Simulation summary

Within r2SCAN, PdRh4Ti5 (Pmmm, orthorhombic) is found to have a number of 3d electrons per titanium atom in filled states of 2.8, a barycentre of the filled part of the Ti 3d band referenced to the Fermi energy of -2.39 eV, a number of 4d electrons per rhodium atom in filled states of 8.3, a barycentre of the filled part of the Rh 4d band referenced to the Fermi energy of -3.43 eV, a number of 4d electrons per palladium atom in filled states of 9.2 and a barycentre of the filled part of the Pd 4d band referenced to the Fermi energy of -3.79 eV.
Within r²SCAN+rVV10, CdRb2CsCl5 (I4/mcm, tetragonal) is found to have a number of 5p electrons per cesium atom in filled states of 6.0, a centroid of the occupied Cs 5p PDOS (E_VBM = 0) of -6.38 eV, a number of 4p electrons per rubidium atom in filled states of 6.0, a centroid of the occupied Rb 4p PDOS (E_VBM = 0) of -8.95 eV, a number of 4d electrons per cadmium atom in filled states of 10 and a centroid of the occupied Cd 4d PDOS (E_VBM = 0) of -7.21 eV.
Sn4GaAg3Sr2 (P-4m2, tetragonal) was studied in r2SCAN, where its number of 5s electrons per tin atom in filled states equals 1.5, its barycentre of the filled part of the Sn 5s band referenced to the Fermi energy equals -7.39 eV, its number of 5p electrons per tin atom in filled states equals 3.2 and its barycentre of the filled part of the Sn 5p band referenced to the Fermi energy equals -2.67 eV.
PdK2Br4Cl2 (C2/m, monoclinic) was studied in r²SCAN+rVV10, where its number of 3p electrons per potassium atom in filled states equals 6.0, its centroid of the occupied K 3p PDOS (E_VBM = 0) equals -12.05 eV, its number of 4d electrons per palladium atom in filled states equals 8.4, its centroid of the occupied Pd 4d PDOS (E_VBM = 0) equals -3.65 eV, its number of 4p electrons per bromine atom in filled states equals 5.4 and its centroid of the occupied Br 4p PDOS (E_VBM = 0) equals -1.59 eV.
AgNiSbS3 (P212121) was studied in r2SCAN, where its number of 5p electrons per antimony atom in filled states equals 2.5, its number of 3p electrons per sulfur atom in filled states equals 4.7 and its centroid of the occupied S 3p PDOS (E_VBM = 0) equals -3.61 eV.
Ni5Sc (Cmmm, orthorhombic) was studied in r2SCAN, where its number of 3d electrons per scandium atom in filled states equals 2.1, its barycentre of the filled part of the Sc 3d band referenced to the Fermi energy equals -2.69 eV, its number of 3d electrons per nickel atom in filled states equals 8.8 and its barycentre of the filled part of the Ni 3d band referenced to the Fermi energy equals -2.07 eV.
Within r2SCAN, TlZnRhF6 (Imma) is found to have a number of 6s electrons per thallium atom in filled states of 1.9, a centroid of the occupied Tl 6s PDOS (E_VBM = 0) of -3.47 eV, a number of 6p electrons per thallium atom in filled states of 0.3, a centroid of the occupied Tl 6p PDOS (E_VBM = 0) of -4.05 eV, a number of 3d electrons per zinc atom in filled states of 9.9 and a centroid of the occupied Zn 3d PDOS (E_VBM = 0) of -4.20 eV.
PtSnO4 (C2/m) was studied in r²SCAN+rVV10, where its number of 5d electrons per platinum atom in filled states equals 7.6, its centroid of the occupied Pt 5d PDOS (E_VBM = 0) equals -3.36 eV, its number of 5s electrons per tin atom in filled states equals 0.7, its centroid of the occupied Sn 5s PDOS (E_VBM = 0) equals -6.54 eV, its number of 5p electrons per tin atom in filled states equals 0.8 and its centroid of the occupied Sn 5p PDOS (E_VBM = 0) equals -4.62 eV.